Simulation summary

a free-standing (100) film of 6 cation layers cut from monoclinic (P21/c) HfO2, with 2 H2O taken up on each face per 27 Å² cell / HSE06 on r2SCAN+rVV10 geometries (remark: the same calculation in r2SCAN+rVV10 missed its lab check) / surface energy (mean of both faces, relative to the crystal and free H2O at 0 K): -0.01 J/m2 / energy change from the bare film (per H2O taken up, negative if favorable): -1.555 eV